{"compound": "HgIn2Se2", "space_group": "R-3m", "method": "PET-OMAD-S (machine-learned potential)", "remark": "doubtful: it relaxed to a cell whose proportions differ from the given one's by over 8%", "ΔEf [eV per atom]": -0.32}
{"compound": "CoRhAs2", "space_group": "Pmn21", "method": "LDA", "ΔEf [eV per atom]": -0.42}
{"compound": "BaO", "space_group": "P63/mmc", "method": "PBEsol", "ΔEf [eV per atom]": -2.57, "lab value": "BaO (cubic, Fm-3m): formation enthalpy -548.1 kJ/mol (298 K)"}
{"compound": "NaLa2RuO6", "space_group": "C2/m", "method": "BLYP", "remark": "not the ground state; doubtful: it includes the strain energy of another functional's geometry", "ΔEf [eV per atom]": -2.59}
{"compound": "AgZn2InSe4", "space_group": "I-42m", "method": "r²SCAN", "ΔEf [eV per atom]": -0.68}
{"compound": "MoMnFeAl", "space_group": "P4mm", "method": "HSE06", "ΔEf [eV per atom]": 0.51}
{"compound": "BaAl2Se4", "space_group": "I422", "method": "rVV10", "remark": "doubtful: it includes the strain energy of another functional's geometry", "ΔEf [eV per atom]": -1.31}
{"compound": "BaSrPtO3", "space_group": "C2/m", "method": "vdW-DF2", "ΔEf [eV per atom]": -2.37}
{"compound": "SnPbTi2O6", "space_group": "I4mm", "method": "MACE-MPA-0+D3(BJ) (machine-learned potential)", "ΔEf [eV per atom]": -2.51}
{"compound": "Cs5AuS2Se", "space_group": "P4/mmm", "method": "SevenNet-0 (machine-learned potential)", "ΔEf [eV per atom]": -0.88}
{"compound": "PtCu2", "space_group": "Fm-3m", "method": "SCAN", "ΔEf [eV per atom]": 0.23}
{"compound": "Li8Po3Te", "space_group": "Pm-3m", "method": "r2SCAN+rVV10", "ΔEf [eV per atom]": -1.06}